DFT results

[rev-vdW-DF2//r2SCAN+rVV10] Si0.5Ge0.5(100)-(2×1), with one H on each dimer atom, etch step (*Ge)2(*SiH)GeH + H2O(g) + H2O(g) → (*Ge)2(*SiH)Ge(OH) + H2(g) + H2O(g) (H2O replacing H, with a second H2O as the proton's relay), 1.22 nm² cell (remark: not checked against measurements; one random arrangement of the alloy): co-adsorption energy of both molecules before reaction (negative if bound) = -0.54 eV, reaction energy (from the separated reactants to the separated products) = -0.03 eV, reaction energy (from the separated reactants to the adsorbed products, before desorption) = -0.55 eV, desorption energy of both gaseous products = 0.51 eV
[LAK on r2SCAN geometries] a-In-Zn-O (cation ratio In:Zn = 1:1), Zn atom (bonded to 4 O; 2.25 Å from the defect) at interstitial H (charge +1; as a hydroxyl; nearest metals Zn at 2.2 Å, Zn at 2.3 Å, In at 2.4 Å, Zn at 2.8 Å and In at 2.9 Å) (remark: such values missed their lab check; a learned potential made the glass): quadrupole coupling C_Q of ⁶⁷Zn = 18.1 MHz
[r2SCAN ΔSCF on r2SCAN+rVV10 geometries] (101) face of alpha-cristobalite SiO₂ carrying 4.9 hydroxyls per square nanometre as single silanols, surface O atom (bonded to H and Si, and to Hf of the adsorbate; level with the adsorbate-free surface's top heavy atom) beside the adsorbed product of the step O-H* + HfCp(NMe2)3 → O-Hf(NMe2)3* + CpH, adsorbate coverage of 0.61 per nm² (remark: its lab check passed, but had no case like this; the product may have lower forms): core-level O 1s binding energy (from the vacuum level of the adsorbate-free surface, calibrated to one measured line) = 538.97 eV, core-level O 1s binding-energy shift (relative to the substrate's own line) = 0.99 eV, initial-state part of the O 1s shift (relative to the substrate's own line) = 0.86 eV, final-state (screening) part of the O 1s shift (relative to the substrate's own line) = 0.13 eV
[RPBE ΔSCF on r2SCAN+rVV10 geometries] (2×2)-O/Ru(0001) (0.25 ML, hcp hollow), surface Ru atom (bonded to H, O and 9 Ru, and to B of the adsorbate; 1.0 Å below the adsorbate-free surface's top heavy atom; one of 2 alike) beside reacted B2H6 (split into B2H5 (on Ru) and H (on Ru)), adsorbate coverage of 0.99 per nm² (remark: its lab check passed, but had no case like this; other products may be lower): core-level Ru 3d5/2 binding energy (from the Fermi level, calibrated to one measured line) = 280.25 eV, core-level Ru 3d5/2 binding-energy shift (relative to the substrate's own line) = 0.26 eV
[LAK on r2SCAN geometries] a-InGaZnO₄ obtained at a quenching rate of 270 K ps⁻¹, Ga atom (bonded to 4 O; to 5 O without the defect; 2.34 Å from the defect) at an O vacancy holding one H (charge -1; as H on metal; the missing O was bonded to 2 In and 2 Ga; nearest metals Ga at 1.8 Å, Ga at 2.3 Å, In at 2.5 Å, Zn at 3.4 Å and In at 3.5 Å) (remark: such values missed their lab check; a learned potential made the glass; the structure isn't a minimum in HSE06; it may ionize in a larger cell; metals trap two of the electrons, and in HSE06 such forms are almost never as stable as charge +1; includes a lasting rearrangement of the glass): quadrupole coupling C_Q of ⁷¹Ga = -22.6 MHz
[PBEsol+SOC + Landauer transport] the (212) twin boundary in C11b WSi2 (remark: the same calculation in r2SCAN missed its lab check on pure metals' clean boundaries; sensitive to the cell, as the crystal has few channels): specific resistance = 14.1 fΩ m², mean electron reflection probability = 67.6 %, Landauer conductance per area = 0.04777 ×10¹⁵ S/m²
[PBEsol at r2SCAN's lattice] monoclinic hafnium(IV) oxide, substitutional Si impurity at the Hf site adjacent to F at an interstitial site, charge -1, C1 symmetry, local vibrational mode: the 3rd highest of 4 (remark: its lab check passed, but had no case like this): harmonic wavenumber = 945 cm-1
[RPBE//rev-vdW-DF2] dissociation of adsorbed CH₂C(O)CHC(CH₂)O into adsorbed CH₂C(O)CHC(CH)O and H on Mo(111): activation barrier from the adsorbed reactant = 0.99 eV
[r2SCAN] m-ZrO₂ (space group P21/c) with substitutional Al at 12.5% and Ge at 6.25% of cation sites plus charge-compensating vacancies at 3.12% of O sites, relaxed lattice parameters and positions (zero stress), one Zr₂₆Al₄Ge₂O₆₂ SQS, no configurational averaging (remark: not checked against measurements): mean optical permittivity = 4.56
[optB88-vdW//rev-vdW-DF2] reaction Co(iPr-dad)2* → Co(iPr-dad)* + iPr-dad* on Al/Co-terminated CoAl(110), iPr-dad: 1,4-diisopropyl-1,4-diazabutadiene (remark: the same calculation in rev-vdW-DF2 missed its lab check; DFT didn't follow the whole path): activation barrier from the adsorbed reactant = 0.59 eV, energy of the transition state relative to the gas-phase reactant = -1.47 eV
[r2SCAN+rVV10] B adatom on free-standing monolayer 2H-MoS₂ (remark: the same atoms are lower as another defect; not checked against measurements): binding energy of the free neutral atom to the sheet (positive if bound) = 2.82 eV
[PBE0-D3(BJ)//ωB97X-D3(BJ)] gas-phase dissociative electron attachment e⁻ + RhCp(CO)(NCMe) → Rh(CO)(NCMe) + Cp⁻, NCMe: acetonitrile (remark: not checked against measurements): thermochemical threshold energy at 0 K = 1.23 eV
[r2SCAN] a-In-Ga-O (cation ratio In:Ga = 1:1), Ga atom (bonded to 4 O at 1.82 to 1.88 Å) (the lower in coupling of 2 such), quenched sample no. 3, free of defects (remark: such values missed their lab check; a learned potential made the glass): quadrupole coupling C_Q of ⁷¹Ga = -9.4 MHz, field-gradient asymmetry η = 0.74
[r2SCAN+rVV10] hydrogenated amorphous silicon-carbon alloy (a-SiC:H) with 42 at.% H (model composition Si₄₀C₄₄H₆₀), one CO molecule, at one cell's bottleneck, in a ring of 9 Si and 9 C atoms, centred 1.53 Å from the nearest atom of the undisturbed glass, closest contact C to H 1.86 Å, at the transition state (remark: the glass is a bond-switching model; for the intact gas, which may also react with the glass; a lower path may be missing): harmonic wavenumber of the guest with the glass held still (highest mode) = 2030 cm-1, harmonic wavenumber of the guest with the glass held still (2nd highest mode) = 350 cm-1, harmonic wavenumber of the guest with the glass held still (3rd highest mode) = 320 cm-1, harmonic wavenumber of the guest with the glass held still (4th highest mode) = 240 cm-1, harmonic wavenumber of the guest with the glass held still (5th highest mode) = 200 cm-1
[rev-vdW-DF2] AlH₂F(ads) → AlH₂(ads) + F(ads) on Al-terminated γ-TiAl(110) (remark: this method puts whole depositions too far uphill; a bond is so stretched that an adsorbate may be little more than its pieces): reaction energy (each species adsorbed separately) = 0.48 eV
[r2SCAN+rVV10] Si(111):Br with one Br per top Si, etch step (*Si)3SiBr + H(g) → Si-H-Si, with the radical bridging the two atoms whose bond has parted (H• breaking the Si-Si back bond), 1.15 nm² slab cell (remark: its electronic state is in doubt): length of the new Si-H bond in the product = 1.60 Å
[r2SCAN + T-matrix and Boltzmann transport] cubic diamond (carbon), Y at a substitutional site, uncharged, spin moment 1 μ_B per defect, 1e20 defects per cm³ (remark: this method missed its lab check; leaves out scattering by the defect's spin or reorientation; rough, as a distortion around the defect is nearly unstable): lattice thermal conductivity at 200 K = 326 W/(m K), lattice thermal conductivity at 400 K = 341 W/(m K), lattice thermal conductivity at 600 K = 330 W/(m K)
[r2SCAN+rVV10] free-standing (010) slab of polar orthorhombic (Pca21) Hf₀.₅Zr₀.₅O₂ with 2 cation layers, polarized along c, alternating planes of hafnium and zirconium, 2 oxygen per 27 Å² of each face exchanged for 2 fluorine apiece (remark: not checked against measurements; it may have no barrier to the lower form; only metastable; the k-mesh can miss a band edge): ionisation energy (mean of both faces) = 10.39 eV, electron affinity (mean of both faces) = 4.73 eV, calculated band gap (counting any surface states) = 5.67 eV
[r2SCAN] Si3N4 (P63/m), cleavage through a sheet of interstitial H in the (10-10) plane, β-Si3N4-type structure, 4.53 H per nm² or 1 per primitive cell of the plane, neutral cell, cut between atomic planes 1.24 Å apart, with Si outermost on both sides: largest atomic magnetic moment (at a rigid opening of 2.2 Å) = 0.26 μB, largest atomic magnetic moment (rigidly separated, far apart) = 0.27 μB
[optB88-vdW//r2SCAN+rVV10] OH-terminated a-WO₃ (4.1 OH/nm²) as a model for tungsten native oxide, reaction O-H* + MoO2(acac)2 → O-MoO(OH)(acac)2* (MoO2(acac)2 = bis(acetylacetonato)dioxomolybdenum), in-plane cell area 1.46 nm² (remark: r2SCAN+rVV10 missed its lab check on barriers; a lower path may exist; one patch of a glass that a learned potential made): activation barrier (from the adsorbed state) = 0.79 eV, transition-state energy (relative to the separated reactants) = -0.88 eV
[r2SCAN ΔSCF on r2SCAN+rVV10 geometries] Al₂O₃(0001) (α phase, clean surface), surface Al atom (bonded to 3 O, and to Cl of the adsorbate; 0.5 Å above the adsorbate-free surface's top heavy atom) beside the adsorbed product of the step SiMe3Cl → SiMe3* + Cl*, adsorbate coverage of 0.73 per nm² (remark: its lab check passed, but had no case like this; its calibration, in a metal, may not carry over; the product may have lower forms): core-level Al 2p3/2 binding energy (from the vacuum level of the adsorbate-free surface, calibrated to one measured line) = 77.90 eV
[scalar-relativistic r2SCAN] an isolated pair of neutral Ar and Pd atoms, lowest electronic state found: highest occupied orbital energy (0.6 Å apart) = -3.37 eV, highest occupied orbital energy (0.7 Å apart) = -3.70 eV, highest occupied orbital energy (0.8 Å apart) = -5.19 eV, highest occupied orbital energy (0.9 Å apart) = -5.89 eV, highest occupied orbital energy (1 Å apart) = -6.29 eV, highest occupied orbital energy (1.1 Å apart) = -6.48 eV
[RPBE//rev-vdW-DF2] CH₃CH(CH₂)CH₃ transfer from adsorbed Al(CH₃CH(CH₂)CH₃)2Br to the Al-terminated Al₃Ti(110) surface to leave adsorbed Al(CH₃CH(CH₂)CH₃)Br (remark: no saddle, as the path falls straight to the products): energy of the proposed path's top above the adsorbed reactant = 0.01 eV, energy of the proposed path's top relative to the gas-phase reactant = 0.01 eV
[r2SCAN+rVV10] AsH₃/r-TiO₂(110) (clean), coverage 0.87 × 10¹⁴ cm⁻², molecular state: deformation energy of the surface = 0.12 eV, deformation energy of the adsorbate = 0.06 eV, interaction energy of the deformed adsorbate and surface = -0.86 eV, nonlocal dispersion term of the adsorption energy = -0.22 eV, zero-point energy change on adsorption = 0.06 eV, highest harmonic wavenumber of the adsorbate = 2267 cm-1
[r2SCAN-D4/SMD//B3LYP-D4] Si–N bond cleavage by aqueous OH⁻ in the silicon nitride cluster model Si(NH₂)₂F-NHSiH₃, associative pathway, 3 additional explicit waters, etchant concentration 1 mol/L (remark: this method missed its lab check): Gibbs energy of the product complex relative to the separated reactants (25 °C) = -31.8 kJ/mol
[binary-encounter-Bethe (BEB) theory on Hartree-Fock orbitals with an ωB97M-V threshold] gaseous Cr(CO)3, name: tricarbonylchromium (remark: not checked against measurements; Hartree-Fock's electronic state may differ from DFT's; a ground state's spin is unsure): electron-impact ionization rate coefficient (Maxwellian electrons, kT = 2 eV) = 8e-16 m³/s, electron-impact ionization rate coefficient (Maxwellian electrons, kT = 3 eV) = 3.6e-15 m³/s, electron-impact ionization rate coefficient (Maxwellian electrons, kT = 5 eV) = 1.6e-14 m³/s, electron-impact ionization rate coefficient (Maxwellian electrons, kT = 10 eV) = 7.2e-14 m³/s
[CCSD(T)//ωB97X-D3(BJ)] gaseous SiCl2BrI, name: bromodichloroiodosilane: vertical ionization energy = 10.10 eV, adiabatic ionization energy = 9.84 eV
[PBEsol] the Σ9 (114)[1-10] symmetric tilt grain boundary in fcc Cu (remark: not checked against measurements; a lower structure may exist; may depend on the cell's size): work of separation = 3.29 J/m²
[HSE06-D3(BJ)//r2SCAN+rVV10] Cu₂O(100) with bridging OH at an areal density of 5.6/nm², standing in for copper's native oxide, reaction O-H* + Zr(NMe2)4 → O-Zr(NMe2)3* + HNMe2 (Zr(NMe2)4 = tetrakis(dimethylamido)zirconium), in-plane cell area 1.43 nm² (remark: not checked against measurements): reaction energy (from the separated reactants to the adsorbed products) = -2.40 eV, reaction energy (from the separated reactants to the separated products) = -1.97 eV, desorption energy of the gaseous product = 0.42 eV
[optB88-vdW//rev-vdW-DF2] RuH₂(PF₃)₄* + H* -> RuH(PF₃)₄* + H₂* step on the Al-terminated RuAl(100) slab (remark: this method puts whole depositions too far uphill): reaction energy (each species adsorbed separately) = -0.76 eV
[transition-state theory with Eckart tunneling on ωB97M-V//ωB97X-D3(BJ)] the gas-phase reaction CH3CH2SH + Si(OH)3(Si(OH)3) → SiH(OH)3 + Si(OH)3(SCH2CH3), second reactant: a molecular model of an oxygen vacancy, which is an Si-Si bond; surface modeled: silica (remark: not checked against measurements): log10 of the reaction probability per collision (100 °C, high-pressure limit) = -29.6, log10 of the reaction probability per collision (200 °C, high-pressure limit) = -24.7, log10 of the reaction probability per collision (300 °C, high-pressure limit) = -21.6, log10 of the reaction probability per collision (400 °C, high-pressure limit) = -19.4
[PW6B95-D3(BJ)//ωB97X-D3(BJ)] gas-phase reaction Ti(N(CH3)2)4 + Si(NH2)4 → Ti(NHSi(NH2)3)(N(CH3)2)3 + HN(CH3)2, second reactant: a molecular model of an amino group; surface modeled: silicon nitride (remark: not checked against measurements; the new group bends back onto the metal, which a surface may not allow): reaction enthalpy at 298 K = -14.0 kJ/mol